First-principles data

Calculations on BeZn3S4 (beryllium zinc sulfide) (P-43m) with HSE06 hybrid DFT (remark: doubtful: it includes the strain energy of another functional's geometry) yield a ΔH_mix relative to BeS (F-43m) and ZnS (F-43m) of 24.12 meV per atom.